HISS predicts that a Pt-on-Al substitution in wurtzite aluminium nitride (μ_tot(q = -1) = 2 μB, μ_tot(q = -2) = 1 μB) (remark: such values missed their lab check) has an emission width at 0 K (electron capture at charge -1) of 0.38 eV and an emission width at 0 K (hole capture at charge -2) of 0.42 eV. PBE0-D3(BJ)//ωB97X-D3(BJ) predicts that the exchange reaction ZrH₂F₂(g) + SiH₄(g) → ZrH₃F(g) + SiH₃F(g) (remark: not checked against measurements) has a reaction enthalpy at 298 K of 121.7 kJ/mol. PBEsol on HSE06 geometries predicts that interstitial O (charge 0; 2.3 Å into the amorphous Al2O3 from the interface; nearest its centre are O at 0.0 Å, O at 1.5 Å and Al at 1.9 Å) in a stack of bilayer of a-Al₂O₃ on top of a-InGaZnO₄ (remark: atoms' shifts narrowly missed their lab check; one small model of the interface; includes a wider rearrangement of the stack; atoms move off their sites) has an initial-state Al 2p binding-energy shift caused by the defect (one atom 2.8 Å from the defect's centre) of 0.24 eV, an initial-state O 1s binding-energy shift caused by the defect (one atom 2.8 Å from the defect's centre, the lower in value of 2 sorts there) of 0.43 eV, an initial-state O 1s binding-energy shift caused by the defect (one atom 2.8 Å from the defect's centre, the higher in value of 2 sorts there) of 0.80 eV, an initial-state O 1s binding-energy shift caused by the defect (one atom 2.9 Å from the defect's centre) of 0.33 eV, an initial-state O 1s binding-energy shift caused by the defect (one atom 3.0 Å from the defect's centre, the lower in value of 2 sorts there) of 0.02 eV and an initial-state O 1s binding-energy shift caused by the defect (one atom 3.0 Å from the defect's centre, the higher in value of 2 sorts there) of 0.28 eV. r2SCAN on r2SCAN+rVV10 geometries predicts that a surface Si atom (bonded to 3 O, and to N of the adsorbate; 1.5 Å below the adsorbate-free surface's top heavy atom) beside reacted atomic N (turned into CH3N (with CH3 from the slab, on Si)) on amorphous SiO₂ with a surface Si-CH₃ density of 4.1 nm⁻² (adsorbed at a surface density of 0.69 × 10¹⁴ per cm²) (remark: one small patch, and a learned potential made the glass; other products may be lower) has a Bader charge of Si (ground state) of 3.18 e and a Bader charge of Si (with the core hole, counting its charge) of 3.34 e. binary-encounter-Bethe (BEB) theory on G0W0 levels//ωB97X-D3(BJ) gives gaseous SiEtF (name: ethylfluorosilicon) (remark: not checked against measurements) a total electron-impact ionization cross section at 70 eV of 10.2 Å², a total electron-impact ionization cross section at 100 eV of 10.0 Å², a total electron-impact ionization cross section at 200 eV of 8.00 Å², a total electron-impact ionization cross section at 500 eV of 4.73 Å² and a total electron-impact ionization cross section at 1000 eV of 2.88 Å². PBE0-D3(BJ)/SMD//B3LYP-D4 with no outer waters and a literature proton hydration energy gives the one-electron reduction of aqueous [Ni(HO₂)(H₂O)₅]²⁺ to [Ni(HO₂)(H₂O)₅]⁺ (ligand, in any protonation state: peroxide) (remark: the same calculation in ωB97M-V/SMD missed its lab check; the method's mean absolute error on like measurements is 0.38 V; a ligand is largely a radical, so the oxidation state is only formal) a standard reduction potential vs SHE of 0.89 V. hybrid DFT (HSE06) gives P on Si's site next to Ti on Hf's site in HfSiO4 [I41/amd] (in its lowest form at each charge) (remark: not checked against measurements) a relaxation volume (charge -1, Fermi level at the valence band top) of 3.3 Å³ and a relaxation volume (charge -1, Fermi level at the conduction band bottom) of -0.6 Å³. r2SCAN+rVV10 predicts that the reaction O-H* + Ti(OiPr)4 → O-Ti(OiPr)3* + iPrOH (first ligand exchange) on hydroxylated monoclinic ZrO₂(1̄11) with 2.3 terminal OH, 2.3 bridging OH and 2.3 H₂O per nm² (1.33 nm² surface cell) has a zero-point correction to the activation barrier (from the adsorbed state) of -0.11 eV, a zero-point correction to the transition-state energy (relative to the separated reactants) of -0.08 eV, a zero-point correction to the adsorption energy before reaction of 0.03 eV and a zero-point correction to the reaction energy (from the separated reactants to the separated products) of 0.01 eV. HSE06 on r2SCAN geometries gives an O atom (bonded to 4 Zn; 3.39 Å from the defect) at an O vacancy (charge +2; the missing O was bonded to 1 Ga and 3 Zn; nearest metals Zn at 1.8 Å, Zn at 2.1 Å, Zn at 2.3 Å, Ga at 2.5 Å and Zn at 3.2 Å) in amorphous GaZnO_x (Ga/Zn = 1/5) (remark: such values missed their lab check; a learned potential made the glass) a quadrupole coupling C_Q of ¹⁷O of 1.56 MHz. binary-encounter-Bethe (BEB) theory on G0W0 levels//ωB97X-D3(BJ) predicts that gaseous TeHPh (name: hydrido(phenyl)tellurium) (remark: not checked against measurements) has a total electron-impact ionization cross section at 70 eV of 19.9 Å², a total electron-impact ionization cross section at 100 eV of 18.8 Å², a total electron-impact ionization cross section at 200 eV of 14.4 Å², a total electron-impact ionization cross section at 500 eV of 8.19 Å² and a total electron-impact ionization cross section at 1000 eV of 4.91 Å². r2SCAN with a full core hole predicts that an O atom (neighbours In at 2.04 Å (which has 5 O), In at 2.11 Å (5 O), In at 2.14 Å (5 O); 2.62 Å from the defect) at an O vacancy (charge +2; the missing O was bonded to 4 In; nearest metals In at 2.1 Å, In at 2.4 Å, In at 2.4 Å, In at 2.7 Å and In at 3.6 Å) in amorphous In-Ga-Zn-O (In:Ga:Zn = 10:1:1) (remark: such values missed their lab check; a learned potential made the glass) has a shift of the onset of the O K-edge absorption (relative to the same atom without the defect) of -0.22 eV and a shift of the centroid of the O K-edge absorption (relative to the same atom without the defect) of 0.08 eV. RPBE//r2SCAN+rVV10 gives the reaction GaCl3(g) → GaCl2* + Cl* (dissociative adsorption) at two neighbouring atoms of a step's edge (bare Si and bare Si) on otherwise H-covered Si(001)-2×1 with unrebonded SB steps (4.73 nm² cell) (remark: r2SCAN+rVV10 missed its lab check on barriers; a barrierless path may exist; a higher saddle may lie on the way; a spin crossing wasn't calculated; the saddle covers only a later part of the step; the saddle covers only part of the step) a reverse barrier of 0.40 eV.